r²SCAN predicts that an O vacancy holding two H in amorphous In-Ga-Zn oxide (In:Ga:Zn = 1:1:4) (remark: a learned potential made the glass; not checked against measurements) has a between-site standard deviation of the minimum single-jump migration energy Em for going from two H on metal atoms to one on metal and one in an OH group at charge 0 of 0.29 eV.

r²SCAN predicts that an H atom (neighbours Ga at 1.64 Å (which has 3 O), Ga at 1.84 Å (3 O); nearest O at 2.65 and 2.74 Å) at an O vacancy holding one H (charge 0; as H on metal; the missing O was bonded to 2 Ga and 1 Zn; nearest metals Ga at 1.8 Å, Ga at 1.8 Å, In at 3.0 Å, Zn at 3.1 Å and Zn at 4.0 Å) in InGaZnO4 (amorphous, low density, 5.24 g/cm³) (remark: not checked against measurements; a learned potential made the glass; this form is never the stable one in HSE06) has a ¹H isotropic hyperfine parameter a of 28.4 MHz, a smallest-magnitude eigenvalue of the ¹H hyperfine matrix of 25.5 MHz, a ¹H A-tensor principal value (middle by absolute value) of 26.6 MHz and a ¹H A-tensor principal value (largest by absolute value) of 33.0 MHz.

r²SCAN+rVV10 predicts that Hf0.25Zr0.75O2 in the tetragonal P42/nmc structure with Gd replacing 6.25% of the cations, charge-balanced by vacancies on 1.56% of the O sites (fully relaxed, single Zr23Hf7Gd2O63 SQS) has an average effective coordination number of O of 3.4 and an average bond length lav of O of 2.159 angstrom.

r²SCAN predicts that an O atom (bonded to 2 Ga and 1 Zn; 3.35 Å from the defect) at an O vacancy holding one H (charge -1; as H on metal; the missing O was bonded to 1 Ga and 3 Zn; nearest metals Zn at 1.5 Å, Ga at 1.7 Å, Zn at 2.0 Å, Zn at 2.3 Å and Ga at 3.5 Å) in amorphous 1:3:6 indium-gallium-zinc oxide (remark: not checked against measurements; a learned potential made the glass; metals trap two of the electrons, and in HSE06 such forms are almost never as stable as charge +1; without the cell's charged background, about 0.2 eV higher per unit of positive charge; with the core hole its sign may differ) has an initial-state O 1s binding energy relative to the average for oxygen in the defect-free film of 0.22 eV and an O 1s binding energy shift in the initial-state approximation, relative to the same atom without the defect of -0.18 eV.